Simulation summary

According to r2SCAN, tetragonal Sr2Pd3Ga4Sn (No. 115) has a mean Sr Bader volume of 18.7 Å^3, a mean Pd Bader volume of 24.0 Å^3, a mean Ga Bader volume of 18.5 Å^3 and a mean Sn Bader volume of 25.1 Å^3.
According to r2SCAN, hexagonal Ti4CuInN2 (No. 187) has a mean Ti Bader volume of 10.0 Å^3, a mean Cu Bader volume of 19.6 Å^3, a mean In Bader volume of 24.0 Å^3 and a mean N Bader volume of 11.5 Å^3.
According to r2SCAN+rVV10, monoclinic NaTl2AcBr6 (No. 14) has a mean Na Bader volume of 9.5 Å^3, a mean Tl Bader volume of 32.1 Å^3, a mean Ac Bader volume of 25.1 Å^3 and a mean Br Bader volume of 41.0 Å^3.
According to r2SCAN, monoclinic aluminum oxide (Al2O3) (No. 6) has a mean Al Bader volume of 3.4 Å^3 and a mean O Bader volume of 15.5 Å^3.